Simulation summary

compound, system, functional, remark, transition-state energy relative to the gas-phase reactant [eV]
bond scission CH3OH(a) → CH3O(a) + H(a) on Mo(110) with an ethylbenzene adlayer of 1.7 molecules/nm², "1.75 nm² cell, PhEt: ethylbenzene", RPBE//rev-vdW-DF2, the search may have missed a lower arrangement of the layer; any barrier to entering the layer is left out, 0.48
reaction Ru(C6H6)(chd)* → Ru(cyclo[CCHCHCHCHCH])(chd)* + H* on Ru(0001) precovered with 1.3 chd per nm², "1.59 nm² cell, chd: 1,3-cyclohexadiene", r2SCAN+rVV10//rev-vdW-DF2, the same calculation in rev-vdW-DF2 missed its lab check on clean surfaces' barriers; the search may have missed a lower arrangement of the layer; any barrier to entering the layer is left out, -0.83
reaction Si2H6* → 2 SiH3* on Si-terminated tetragonal MoSi2(112) precovered with 7.3 O per nm², slab area 1.24 × 10⁻¹⁴ cm² per cell, rev-vdW-DF2, this method missed its lab check on clean surfaces' barriers; the layer has a lower arrangement that the search missed; the surface itself rearranges; counts from the reactant's rearranged layer; may include a further rebuilding of the surface; any barrier to entering the layer is left out; DFT didn't follow the whole path, -0.04
the reaction SiBr2Cl2* → SiBr2Cl* + Cl* on Si-terminated C49-TiSi2(021) (axes a < c < b), -, RPBE//rev-vdW-DF2, -, 1.14
the reaction SiBrCl3* → SiBrCl2* + Cl* on Si-terminated Mo3Si(110), -, r2SCAN+rVV10//rev-vdW-DF2, the same calculation in rev-vdW-DF2 missed its lab check; DFT didn't follow the whole path, -0.27
elementary step HCl_ad → Cl_ad + H_ad on the Rh(111) surface in the presence of 7.9 coadsorbed CO per nm², slab area 1.01 × 10⁻¹⁴ cm² per cell, rev-vdW-DF2, this method missed its lab check on clean surfaces' barriers; any barrier to entering the layer is left out, -0.08
the reaction Hacac* → acac* + H* on Co(0001), "Hacac: acetylacetone (enol), acac: acetylacetonate", RPBE//rev-vdW-DF2, -, 1.57
"surface reaction SiCl3N(CH3)2_ads → SiCl2N(CH3)2_ads + Cl_ads on CoSi2(110), Co/Si termination", -, RPBE//rev-vdW-DF2, -, 1.20
"reaction SiH3Cl(a) → SiH2Cl(a) + H(a) on IrSi(011), Si termination, b < a < c axis convention", -, RPBE//rev-vdW-DF2, -, 0.28
reaction Al(CH3)3* → Al(CH3)2* + CH3* on Al/Ni-terminated NiAl(110) precovered with 2.4 acac per nm², "1.64 nm² cell, acac: acetylacetonate", RPBE//rev-vdW-DF2, -, 1.47
SiHI3(ads) → SiI3(ads) + H(ads) on Si-terminated tetragonal WSi2(112), -, r2SCAN+rVV10//rev-vdW-DF2, the same calculation in rev-vdW-DF2 missed its lab check; further bonds break past the saddle, -0.49
reaction Ni(dmap)2* → Ni(dmap)* + dmap* on Ni(111), dmap: 1-dimethylamino-2-propoxide, RPBE//rev-vdW-DF2, DFT didn't follow the whole path, 0.99
reaction H2* → 2 H* on Al/Sc-terminated Al3Sc(111) precovered with 13.8 N per nm², slab area 1.16 × 10⁻¹⁴ cm² per cell, r2SCAN+rVV10//rev-vdW-DF2, the same calculation in rev-vdW-DF2 missed its lab check on clean surfaces' barriers; the surface itself rearranges; counts from the reactant's rearranged layer; the layer is metastable, 0.54
reaction Ir(EtCp)(chd)* → Ir(cyclo[C(CHCH3)CHCHCHCH])(chd)* + H* on Ir(111) precovered with 1.2 (EtCp) per nm², "1.61 nm² cell, chd: 1,3-cyclohexadiene", rev-vdW-DF2, this method missed its lab check on clean surfaces' barriers; any barrier to entering the layer is left out, -0.26
"surface reaction AlF2I_ads → AlFI_ads + F_ads on RhAl(110), Al/Rh termination", -, optB88-vdW//rev-vdW-DF2, the same calculation in rev-vdW-DF2 missed its lab check, -1.52
hydrogen transfer from adsorbed Si3H8 to the Si-terminated TiSi(210) surface (b < c < a setting) to form adsorbed SiH3SiH2SiH2, -, r2SCAN+rVV10//rev-vdW-DF2, the same calculation in rev-vdW-DF2 missed its lab check; it probably has a faster way to split, -2.27